Computed values

| Crystal | Case | Method | Remark | Result |
|---|---|---|---|---|
| H-covered Si(001)-(2×1) with unrebonded SB step edges, apart from the reacting sites | reaction GeH2(g) → GeH2* (addition to dangling bonds; the Ge atom bridges the two sites) at two neighbouring atoms of a step's edge (bare Si and bare Si), surface cell area 4.73 nm² | rev-vdW-DF2//r2SCAN+rVV10 | not checked against measurements | reaction energy (from the separated reactants to the product) -3.20 eV |
| surface reaction SiH4* → SiH3* + H* on the Ni-terminated δ-Ni2Si(100) surface (axes b < a < c) | - | optB88-vdW//rev-vdW-DF2 | not checked against measurements | reaction energy (each species adsorbed separately) -0.30 eV |
| bare Mo(110) | reaction MoCl5 → MoCl4* + Cl* at a full inhibitor layer of tris(dimethylamino)(methyl)silane (bound by SiMe(NMe2)3 → SiC5H15N2* + C2H6N*; 1.3 per nm²), less one molecule per cell,, 1.54 nm² cell | r2SCAN+rVV10 | not checked against measurements; other bonds change too | reaction energy (from the separated reactants to the adsorbed products) -8.00 eV |
| reaction Ir(acac)(CO)2* + H* → Ir(CO)2* + Hacac* on Ir(211) | Hacac: acetylacetone (enol), acac: acetylacetonate | rev-vdW-DF2 | this method puts whole depositions too far uphill | reaction energy (each species adsorbed separately) -0.12 eV |
| elementary step AlClI3* → AlClI2* + I* at the Al/Rh-terminated (110) surface of RhAl | - | rev-vdW-DF2 | this method puts whole depositions too far uphill; a pose with a barely broken bond is lower | reaction energy (each species adsorbed separately) -0.72 eV |
| the reaction SiH3SiH* → SiH3* + SiH* on Si-terminated Mo5Si3(110) | - | r2SCAN+rVV10//rev-vdW-DF2 | not checked against measurements | reaction energy (each species adsorbed separately) -0.48 eV |
| cyclo[CH2CH2CH2CHCH]* + * → cyclo[CH2CH2CHCHCH]* + H* over Co(0001) | - | RPBE//rev-vdW-DF2 | not checked against measurements | reaction energy (each species adsorbed separately) 0.14 eV |
| Cu2O(100) model of the Cu native oxide, with 5.6 bridging OH sites per nm² | reaction O-H* + butanal → O-(butanal·H)*, 1.43 nm² surface unit cell | r2SCAN+rVV10 | not checked against measurements | reaction energy (from the separated reactants to the adsorbed products, with the surface annealed) -1.03 eV |
| *BHN(CH3)2 → *BN(CH3)2 + *H over W(110) | - | r2SCAN+rVV10//rev-vdW-DF2 | not checked against measurements | reaction energy (each species adsorbed separately) -0.19 eV |
| amorphous HfO2 surface with an OH density of 6.7 nm⁻² | reaction MoCl5 → MoCl4* + Cl* at a full inhibitor layer of 3-hexyne (bound by hexyne + H* → C6H11*; 2.5 per nm²), 1.19 nm² surface unit cell | HSE06-D3(BJ)//r2SCAN+rVV10 | not checked against measurements; in the adsorbed product the ligand only bridges to the surface; includes a rearrangement of the surface; one patch of a glass that a learned potential made | reaction energy (from the separated reactants to the adsorbed products) -2.05 eV |
| reaction Al(C2H5)3Cl* + TiCpCl2* → Ti(C2H5)CpCl2* + Al(C2H5)2Cl* on Al-terminated γ-TiAl(110) | - | rev-vdW-DF2 | this method puts whole depositions too far uphill | reaction energy (each species adsorbed separately) 0.14 eV |
| reaction Ru(EtCp)* → Ru(cyclo[C(CHCH3)CHCHCHCH])* + H* on Ru(10-11) | - | rev-vdW-DF2 | this method puts whole depositions too far uphill | reaction energy (each species adsorbed separately) -0.47 eV |
| the reaction SiH3SiH* → SiH3* + SiH* on Si-terminated C54-TiSi2(111) | - | r2SCAN+rVV10//rev-vdW-DF2 | not checked against measurements | reaction energy (each species adsorbed separately) -0.03 eV |
| clean (100)-oriented TiN surface | reaction HfCl4 → HfCl3* + Cl* at a full inhibitor layer of ethanol (bound by EtOH → C2H5O* + ½ H2; 6.7 per nm²), 1.78 nm² surface unit cell | r2SCAN+rVV10 | not checked against measurements | reaction energy (from the separated reactants to the adsorbed products) -1.06 eV |
| hydrogenated amorphous SiC with 42 atomic percent hydrogen (simulated as Si40C44H60) | reaction Si-Si + NH3 → Si-NH2 + H-Si of one molecule with one Si-Si bond, one typical site, d(Si–Si) = 2.33 Å, attacked Si coordination 1 H + 1 C + 2 Si, leaving Si coordination 3 C + 1 Si, angles to the bond at the leaving atom 99°, 103°, 114° | r2SCAN on r2SCAN+rVV10 geometries | the same calculation in r2SCAN+rVV10 missed its lab check on reaction energies; the glass is a bond-switching model; other bonds change too | reaction energy (from the free gas and the empty glass, negative if favourable) 1.75 eV |
| SiCl3N(CH3)2_ads → SiCl2N(CH3)2_ads + Cl_ads on silicon-terminated tetragonal MoSi2(112) | - | rev-vdW-DF2 | not checked against measurements | reaction energy (each species adsorbed separately) -1.41 eV |